First-principles data

We ran r²SCAN+rVV10 on Pb3In2Cl8 (space group C2/m) and found that its heat of formation is -1.22 eV atom⁻¹.

When Zr3Al5 (space group Pmmm) is calculated with r2SCAN meta-GGA, the heat of formation is -0.52 eV atom⁻¹.